formula	symmetry	system	method	result
CaPb₄Te₅	I4/mmm	-	DFT-HSE06	theoretical band gap 1.42 eV
LiAl₄	Cmmm	-	DFT-r2SCAN	ratio of the second-greatest to the greatest of the three principal plasma energies 0.99; share of sunlight that a flat surface absorbs 17 %; transmittance of daylight through a film 10 nm thick 9 %; plasmonic quality −ε1/ε2 at 350 nm 2.52; reflectance at 350 nm 84 %; contrast of the reflectance between polarisations at 350 nm 1 points
TmHO	F4̄3m	temperature: 300	DFT-HSE06	lattice thermal conductivity in its best direction at 300 K by the Boltzmann equation in HSE06 32.94 W/(m K); mean lattice thermal conductivity with one isotope of each element at 300 K by the Boltzmann equation in HSE06 32.96 W/(m K); share of the heat-carrying phonons' scattering that is by four-phonon collisions at 300 K by the Boltzmann equation in HSE06 7.8 %; free path beyond which half of the heat is carried at 300 K by the Boltzmann equation in HSE06 98.6 nm; lattice thermal conductivity along a at 300 K by the Boltzmann equation in HSE06 32.94 W/(m K); lattice thermal conductivity along b at 300 K by the Boltzmann equation in HSE06 32.94 W/(m K)
YB₂C₂	I4/mcm	(116) surface	DFT-r2SCAN	surface energy 1.82 J/m2
Hf₃V₄O₁₆	P1̄	-	r2SCAN+U	shear modulus 53 GPa; Young's modulus 140 GPa
Li₂LaScCd₂Sb₄	P3̄m1	-	DFT-PBEsol	density 5.81 g/cm³; states at Fermi level 0.04 per eV per atom
Tc₅BeSi₂	I4/mcm	-	DFT-r2SCAN	shear modulus 120 GPa; Young's modulus 314 GPa
RbCuMg₃Te₄	Pm	-	HSEsol	static permittivity 6.9
LiNbGa2	P4/mmm	(311) surface	DFT-r2SCAN	work function 3.83 eV
gamma′-TiNi₃	-	-	DFT-r2SCAN	net moment 0.00 μB/atom
strontium digermanide	I4₁/amd	spin-orbit: if heavy	isotropic Eliashberg theory in r2SCAN	superconducting temperature by isotropic Eliashberg theory 6.6 K
Sc₄Zr₂Si₆O₁₉N₂	C2/m	-	DFT-r2SCAN	shear modulus 80 GPa; Young's modulus 208 GPa